Calculated properties

AM05 gives SrAgO2 (P4/mmm, #123) a D(E) averaged from about 0.2 eV below to about 0.2 eV above E_F of 0.160 states/eV per atom, an average v_F of 8.067 10⁵ m/s, a Drude plasma energy ħω_p averaged over directions of 4.437 eV, a basal-plane Drude plasma energy ħω_p of 5.411 eV, an intraband plasma frequency ω_p (E ∥ c) of 0.704 eV and an orientation-averaged ρλ product of 21.47 10⁻¹⁶ Ω m².